{"formula": "monoclinic Ba2ZnSbP", "sg": "P21/m, No. 11", "xc": "r²SCAN+SOC", "remark": "The undoped crystal's own electrons and holes change the coefficient by 10 μV/K or more up to 10¹⁸ per cm³ at 600 K and up to 10¹⁹ at 900 K, and the second set's often at heavier doping and lower temperature too. Those values hang on the gap, and on giving electrons and holes the same relaxation time. r2SCAN usually makes a gap too narrow. HSE06 gives these bands a gap of 0.92 eV", "Seebeck coefficient S (undoped, DOS scattering, 600 K) [uV/K]": 512, "Seebeck coefficient S (undoped, DOS scattering, 900 K) [uV/K]": 346}
{"formula": "Ag2HgSiO4", "sg": "Fmm2", "xc": "r²SCAN+SOC", "remark": "The undoped crystal's own electrons and holes change the coefficient by 10 μV/K or more up to 10²⁰ per cm³ at 300 K, up to 10²¹ at 600 K and up to 10²¹ at 900 K, and the second set's often at heavier doping and lower temperature too. Those values, of which some even have their sign reversed, hang on the gap, and on giving electrons and holes the same relaxation time. r2SCAN usually makes a gap too narrow. HSE06 gives these bands a gap of 1.09 eV", "Seebeck coefficient S (undoped, DOS scattering, 300 K) [uV/K]": -126, "Seebeck coefficient S (undoped, DOS scattering, 600 K) [uV/K]": -96, "Seebeck coefficient S (undoped, DOS scattering, 900 K) [uV/K]": -85}